Computed values

formula; case; method; remark; result
gaseous GeCl2(OEt); name: dichloro(ethoxo)germanium; binary-encounter-Bethe (BEB) theory on Hartree-Fock orbitals with an ωB97M-V threshold; not checked against measurements; "total electron ionization cross section at 70 eV 15.2 Å²; total electron ionization cross section at 100 eV 14.9 Å²; total electron ionization cross section at 200 eV 11.8 Å²; total electron ionization cross section at 500 eV 6.91 Å²; total electron ionization cross section at 1000 eV 4.18 Å²"
the reaction CCHCHCCHC* → CCHCHC* + CHC* on Rh(111) precovered with 4.0 N per nm²; 1.01 nm² cell; r2SCAN+rVV10//rev-vdW-DF2; "the same calculation in rev-vdW-DF2 missed its lab check on clean surfaces' barriers; the slab's lower magnetic state isn't used"; "reverse activation energy relative to the separately adsorbed products 1.23 eV; TS energy shift, covered minus clean surface, gas-referenced 1.18 eV"